DFT results

1. Sn3Si (space group P3m1): PET-OMAD-S (machine-learned potential) Γ-point frequency of the computational cell's topmost phonon branch 311.1 cm^-1, alloy formation energy referenced to the P63/mmc phases of silicon and tin 104.2 meV atom⁻¹
2. ordered AlAs0.5P0.25Sb0.25 (space group Pm): GFN1-xTB (tight binding) Γ-point frequency of the computational cell's topmost phonon branch 413.5 cm^-1, energy of mixing ΔE_mix (reference states: Al4As3Sb and Al4P3Sb, both in space group Pmm2) -10.73 meV atom⁻¹
3. ordered CdSe0.75S0.25 (space group P-43m): PET-OMat-S (machine-learned potential) Γ-point frequency of the computational cell's topmost phonon branch 236.8 cm^-1, energy of mixing ΔE_mix (reference states: CdS and CdSe, both in space group F-43m) 4.038 meV atom⁻¹
4. Al4AsP3 (space group P-43m): PBE Γ-point frequency of the computational cell's topmost phonon branch 414.5 cm^-1, energy of mixing ΔE_mix (reference states: AlP and AlAs, both in space group F-43m) 6.193 meV atom⁻¹, harmonic average of the effective mass of holes over crystal directions 0.312 m₀
5. YScAl2N4 (space group Pmm2): PET-MAD-S 1.6 (machine-learned potential) Γ-point frequency of the computational cell's topmost phonon branch 744.1 cm^-1
6. ordered Ba0.25Sr0.75ZrO3 (space group Im-3m): SevenNet-0+D3(BJ) (machine-learned potential) Γ-point frequency of the computational cell's topmost phonon branch 818.4 cm^-1
7. Zr3SnO8 (space group I-42m): r2SCAN Γ-point frequency of the computational cell's topmost phonon branch 716.9 cm^-1
8. Cs3CuS (space group P63/mmc): PBEsol Γ-point frequency of the computational cell's topmost phonon branch 221.6 cm^-1, harmonic average of the effective mass of holes over crystal directions 3.010 m₀
9. ordered Sn0.25Si0.5Ge0.25 (space group P3m1): r2SCAN Γ-point frequency of the computational cell's topmost phonon branch 386.8 cm^-1, energy of mixing ΔE_mix (reference states: SnSi3 and SnGe3, both in space group P3m1) 16.53 meV atom⁻¹
10. zinc-blende ZnSe (space group F-43m): PBE+D3(BJ) Γ-point frequency of the computational cell's topmost phonon branch 217.5 cm^-1
11. HfSnS4 (space group P2/m): rVV10 Γ-point frequency of the computational cell's topmost phonon branch 318.2 cm^-1, energy of mixing ΔE_mix (reference states: HfS2 and SnS2, both in space group P-3m1) 57.38 meV atom⁻¹
12. Na2MoO4 (space group Fd-3m): r2SCAN Γ-point frequency of the computational cell's topmost phonon branch 909.8 cm^-1
13. SrMgHfTiO6 (space group Pmmm): MACE-MPA-0 (machine-learned potential) Γ-point frequency of the computational cell's topmost phonon branch 837.2 cm^-1
14. zinc-blende BeS (space group F-43m): LAK Γ-point frequency of the computational cell's topmost phonon branch 664.5 cm^-1
15. MgZnO2 (space group P4/mmm): r2SCAN Γ-point frequency of the computational cell's topmost phonon branch 519.0 cm^-1
16. ordered Mg0.5Cd0.5S0.25Se0.25Te0.5 (space group Pmm2): LDA (remark: doubtful) Γ-point frequency of the computational cell's topmost phonon branch 332.4 cm^-1
17. Ga6Te2SeS3, two-dimensional (2D) nanosheet: PBE Γ-point frequency of the computational cell's topmost phonon branch 312.8 cm^-1
18. Ti2NbVO8 (space group C222): MACE-MPA-0 (machine-learned potential) Γ-point frequency of the computational cell's topmost phonon branch 769.3 cm^-1, energy of mixing ΔE_mix (reference states: TiVO4 and TiNbO4, both in space group P21) -66.87 meV atom⁻¹
19. ordered Cs0.25K0.75AgO (space group Imm2): LDA Γ-point frequency of the computational cell's topmost phonon branch 533.8 cm^-1, energy of mixing ΔE_mix (reference states: CsAgO and KAgO, both in space group I4/mmm) 22.32 meV atom⁻¹
20. LaScTa2O8 (space group C222): PBEsol Γ-point frequency of the computational cell's topmost phonon branch 909.9 cm^-1
21. ordered CaZr0.5Ti0.5O3 (space group I4/m): LDA Γ-point frequency of the computational cell's topmost phonon branch 844.3 cm^-1
22. ZrGeSi4N8 (space group Pm): PBE Γ-point frequency of the computational cell's topmost phonon branch 1058 cm^-1
23. BaSrAlNbO6 (space group I4/mmm): PBEsol Γ-point frequency of the computational cell's topmost phonon branch 896.0 cm^-1
24. Ru2Pt5Ge2Si2 (space group P3m1): MACE-MPA-0 (machine-learned potential) Γ-point frequency of the computational cell's topmost phonon branch 329.9 cm^-1
25. Pb2GeSi3C3Sn3 (space group Cm): SevenNet-0 (machine-learned potential) Γ-point frequency of the computational cell's topmost phonon branch 808.2 cm^-1
26. Cu4OSe (space group P-43m): PBEsol Γ-point frequency of the computational cell's topmost phonon branch 604.4 cm^-1
27. TiTaV2O8 (space group P2/m): PET-OMat-S (machine-learned potential) Γ-point frequency of the computational cell's topmost phonon branch 767.5 cm^-1
28. fluorite-type PtAl2: MACE-MPA-0 (machine-learned potential) Γ-point frequency of the computational cell's topmost phonon branch 295.8 cm^-1
29. rock-salt SnS (space group Fm-3m): PET-OMAD-S (machine-learned potential) Γ-point frequency of the computational cell's topmost phonon branch 98.07 cm^-1
30. Ba2Pb2Zr3NbO12 (space group I4mm): MACE-MPA-0 (machine-learned potential) Γ-point frequency of the computational cell's topmost phonon branch 726.7 cm^-1
31. Sn4SeS3 (space group Pm-3m): PBE Γ-point frequency of the computational cell's topmost phonon branch 102.3 cm^-1
32. Ge4BiSb3Se10 (space group Pm): PET-OMat-S (machine-learned potential) Γ-point frequency of the computational cell's topmost phonon branch 203.4 cm^-1, energy of mixing ΔE_mix (reference states: Ge2Sb2Se5 and Ge2Bi2Se5, both in space group Cm) 0.678 meV atom⁻¹